DFT results

TaWV2S8 (space group P3m1) was studied in DFT-r2SCAN, where its magnetization M equals 0.21 μB/atom.